Calculated properties

At the LAK level, Co6GeSi5 in Pmm2, no. 25 (uniaxial [001] strain of -2.25%) shows a density of states within about 0.4 eV of the Fermi level of 0.393 states/eV per atom, a spin polarisation near the Fermi level of -39.22 % and a largest spin moment on one atom of 0.816 μB.
According to PBE, Zn2Ta in P63/mmc, no. 194 ((0001)-plane biaxial strain: +2%, cell clamped out of plane) (remark: doubtful) has a density of states within about 0.4 eV of the Fermi level of 0.519 states/eV per atom.
According to LAK, MnLiSeTe in Cm, no. 8 has a density of states within about 0.4 eV of the Fermi level of 0.155 states/eV per atom and a largest spin moment on one atom of 4.185 μB.
According to PBE, Nb3Ta2HfC6 in Cm, no. 8 (+1.5% (100) biaxial strain) has a density of states within about 0.4 eV of the Fermi level of 0.324 states/eV per atom.